{"formula": "tetragonal Cu₂CoSnSe₄", "sg": "I4̄2m, No. 121", "xc": "HSE06", "maximum spin magnetic moment on a single atom [μ_B]": 2.410}
{"formula": "cubic Mn₃Ir", "sg": "Pm3̄m, No. 221", "xc": "r2SCAN", "magnetic moment per atom [Bohr magnetons per atom]": 3.12}
{"formula": "monoclinic Pb₂CaSnTe₄", "sg": "P2/m, No. 10", "xc": "PET-OMat-S (machine-learned potential)", "min. optical phonon freq. at Γ (imag. as negative) [cm-1]": 11.01}
{"formula": "face-centered cubic Pt", "xc": "r2SCAN", "mean density of states in a window of roughly ±0.2 eV centred on E_F [states/eV per atom]": 1.753, "average Fermi velocity [10⁵ m/s]": 4.301, "unscreened plasma energy averaged over polarisation directions [eV]": 8.894, "orientation-averaged ρλ product [10⁻¹⁶ Ω m²]": 3.579, "observed": "plasma energy 5.15 eV (fcc, optical)"}